## LaCoGeSi [P21/m]
r2SCAN results
net magnetization: 0.12 T
spin polarisation at the Fermi level: 16 %

## NiPdCuAu [I-4m2]
r2SCAN results
net magnetization: 0.21 T
spin polarisation at the Fermi level: -56 %

## NaZn13-type Co13La
r2SCAN results
net magnetization: 1.48 T
spin polarisation at the Fermi level: -78 %
observed: saturation moment per atom 1.47 μB (NaZn13 type)

## Fe5VZr4 [No. 123]
r2SCAN results
net magnetization: 0.20 T
spin polarisation at the Fermi level: 1 %

## Pt3FeSc4 [No. 123]
r2SCAN results
net magnetization: 0.11 T
spin polarisation at the Fermi level: -24 %

## PuLaBaO6 [No. 163]
r2SCAN+U results
net magnetization: 0.071 T

## NpSe4Cl6 [No. 2]
r2SCAN+rVV10 results
net magnetization: 0.11 T

## GdBiCr2O8 [Imm2]
r2SCAN+U results
net magnetization: 0.35 T